DFT results

With r²SCAN, we obtain for GaSiPN4 (space group I2_12_12_1, #24) a V/N of 9.9 Å³ per atom. With r²SCAN, we obtain for V6CoSi (space group Pm-3, #200) a V/N of 12.6 Å³ per atom. With r2SCAN+U, we obtain for Cu2NiO4 (space group C2/c) a V/N of 9.7 Å³ per atom. With r²SCAN, we obtain for Mg2TiAlB8 (space group P6/mmm, #191) a V/N of 9.0 Å³ per atom. Calculations on Be2Nb2O7 (space group C2/c, #15) with HSE yield a V/N of 10.0 Å³ per atom. Calculations on CuIn2Se3Cl (space group Cm, #8) with HSE06+D3 yield a V/N of 26.0 Å³ per atom. Calculations on Ge2TeSe (space group R-3m, #166) with r²SCAN yield a V/N of 24.4 Å³ per atom. Calculations on AuAlSnTe4 (space group Imma) with HSE06+D3 yield a V/N of 26.9 Å³ per atom.